Calculated properties

| crystal | space group | system | theory | result |
|---|---|---|---|---|
| ZnMg2As2 | Ibam, no. 72 | +3% uniaxial strain parallel to [001] | r2SCAN | longest As bond length in the first coordination shell 2.924 Å; mean ε_trans -1.039 % |
| ordered InAs0.375Sb0.625 | C222, no. 21 | - | r2SCAN | longest As bond length in the first coordination shell 3.216 Å |
| Al2In3As2Sb3 | Cm, no. 8 | -2% (001) biaxial strain | HSE06 | longest As bond length in the first coordination shell 2.666 Å; relative change in the (001) interplanar spacing 1.680 % |
| AuSr2AsO6 | C2/m, no. 12 | +0.75% (010) biaxial strain | HSE06 | longest As bond length in the first coordination shell 1.901 Å; relative change in the (010) interplanar spacing -0.568 % |